DFT results

When Ni on Zr's site in monoclinic ZrO2 (P21/c) (charge +1, spin 1/2, about C1 symmetry, nucleus: Ni with 6 O at 1.84 to 2.05 Å, part of the defect, 1.93 Å from the atom with the most spin) is calculated with DFT-HSE06 (remark: transition-metal guests' couplings missed their lab check; a lower, rearranged state exists; the orbital term is left out, and may be large), the ⁶¹Ni anisotropic hyperfine interaction constant b (A∥ = a + 2b) is -1.39 MHz.
When gallium at a substitutional site next to the nickel interstitial in c-silicon (charge 0, spin 1/2, about Cs symmetry, nucleus: Ni with 5 Si at 2.31 to 2.36 Å and 1 Ga at 2.37 Å, part of the defect and with the most spin) is calculated with PBEsol on HSE06 geometries (remark: transition-metal guests' couplings missed their lab check; the orbital term is left out, and may be large), the ⁶¹Ni anisotropic hyperfine interaction constant b (A∥ = a + 2b) is 14.7 MHz.